According to r2SCAN meta-GGA, LaPdAuSn$_{2}$ (P4/nmm) (uniaxial strain ∥ [110]: -0.75%) has a calculated VBM–CBM gap of 0.00 eV.